Calculated properties

At the SevenNet-l3i5 (machine-learned potential) level, orthorhombic intermetallic Cu$_{3}$In$_{2}$ in Fddd, No. 70 shows an energy of formation of 0.13 eV per atom. According to r2SCAN meta-GGA, tetragonal intermetallic HfZnPd$_{6}$ in P4/mmm, No. 123 has an energy of formation of -0.62 eV per atom. According to MACE-MPA-0 (machine-learned potential), orthorhombic barium copper selenide (BaCu$_{4}$Se$_{3}$) in Cmcm, No. 63 has an energy of formation of -0.59 eV per atom. At the rev-vdW-DF2 level, NbMo2Se4Te2 in P3m1 shows an energy of formation of -0.58 eV per atom. At the SCAN level, monoclinic intermetallic RuBi$_{2}$ in C2/m, No. 12 shows an energy of formation of 0.18 eV per atom. According to DFT-LDA, tetragonal intermetallic NbCo$_{4}$Ag$_{5}$ in P4/mmm, No. 123 (remark: doubtful: it includes the strain energy of another functional's geometry) has an energy of formation of 0.45 eV per atom. At the DFT (PBEsol) level, scheelite-type YVO4 in I41/a shows an energy of formation of -3.09 eV per atom. At the HSE06 hybrid DFT level, tetragonal Cd$_{2}$GeTe$_{4}$ in I$\bar{4}$2m, No. 121 shows an energy of formation of -0.35 eV per atom. At the DFT-LDA level, tetragonal intermetallic Mg$_{2}$Sc$_{2}$Hf in I4/mmm, No. 139 (remark: doubtful: it includes the strain energy of another functional's geometry) shows an energy of formation of -0.02 eV per atom. At the GAM level, cubic intermetallic RhLi$_{7}$ in Fm$\bar{3}$m, No. 225 shows an energy of formation of 0.03 eV per atom. According to AM05, cubic RuScSrBaO$_{6}$ in F$\bar{4}$3m, No. 216 (remark: not the ground state; doubtful: it includes the strain energy of another functional's geometry) has an energy of formation of -2.67 eV per atom. According to SOGGA11, MnPt2Zn in R-3m (remark: doubtful: it includes the strain energy of another functional's geometry) has an energy of formation of -0.44 eV per atom. According to PET-OMat-S (machine-learned potential), hexagonal intermetallic Ba$_{5}$Mg$_{6}$ in P$\bar{6}$m2, No. 187 has an energy of formation of -0.04 eV per atom. According to PET-OMat-S (machine-learned potential), TaFe6Cd in P4/mmm has an energy of formation of 0.16 eV per atom. According to DFT (PBEsol), B1 SiC has an energy of formation of 0.38 eV per atom. In the lab, SiC (cubic, beta, F-43m) shows a formation enthalpy of -65.3 kJ/mol, or -0.338 eV/atom (298.15 K). According to DFT (PBEsol), ordered Mo0.5W0.5Ir2In in P4/mmm has an energy of formation of -0.22 eV per atom. According to SevenNet-l3i5 (machine-learned potential), rhombohedral scandium nitride (Sc$_{3}$N) in R$\bar{3}$c, No. 167 has an energy of formation of -1.02 eV per atom. According to DFT-LDA, triclinic C$_{6}$H$_{5}$IN$_{2}$ in P$\bar{1}$, No. 2 (remark: doubtful: it includes the strain energy of another functional's geometry) has an energy of formation of -0.08 eV per atom. At the MACE-MPA-0 (machine-learned potential) level, Hf4Ni3 in P6/mmm shows an energy of formation of -0.26 eV per atom. According to r2SCAN meta-GGA, orthorhombic Sc$_{2}$GeSe in Fmmm, No. 69 has an energy of formation of -1.44 eV per atom. At the PET-OMat-S (machine-learned potential) level, monoclinic Zn$_{8}$HgBeSe$_{6}$Te$_{4}$ in C2, No. 5 shows an energy of formation of -0.55 eV per atom. At the DFT-LDA level, beta-PbO$_{2}$ (remark: doubtful: it includes the strain energy of another functional's geometry) shows an energy of formation of -1.15 eV per atom. Experimentally, it has a formation enthalpy of -277.4 kJ/mol (tetragonal, 298 K). At the HSE06+D3(BJ) level, trigonal yttrium indium iodide (YInI) in P$\bar{3}$m1, No. 164 (remark: doubtful: it includes the strain energy of another functional's geometry) shows an energy of formation of -1.17 eV per atom. According to HSE06 hybrid DFT, hexagonal zirconium cobalt antimonide (ZrCo$_{2}$Sb) in P6$_{3}$/mmc, No. 194 has an energy of formation of -0.19 eV per atom.